DFT results

r²SCAN+U predicts that a (01-15)-oriented Ca4MnF10 surface [R-3m, no. 166] (outermost layer 5 F, subsurface Ca4Mn) has an occupied surface-state level above the bulk VBM of 0.13 eV and a tensile surface stress τ averaged over in-plane directions of 1.8 N/m. r²SCAN+rVV10 gives a (001)-oriented C4H6HgN8 surface [I41/a, no. 88] (outermost layer half a plane of Hg, subsurface N, 2 N (out of N2H), CN, H (out of N2H), H, H, C, half a plane of Hg and N) an occupied surface-state level above the bulk VBM of 0.57 eV and a tensile surface stress τ averaged over in-plane directions of -0.2 N/m. r²SCAN+rVV10 gives a (010)-oriented Cs3AlTe3 surface [P21/c, no. 14] (outermost layer Cs, subsurface Te) an occupied surface-state level above the bulk VBM of 0.14 eV and a tensile surface stress τ averaged over in-plane directions of 0.1 N/m. r²SCAN+U predicts that a (100)-oriented Sr2NiWO6 surface [I4/m, no. 87] (outermost layer O, subsurface O) has an occupied surface-state level above the bulk VBM of 0.46 eV, an empty surface state depth below EC of 0.63 eV and a tensile surface stress τ averaged over in-plane directions of 0.4 N/m.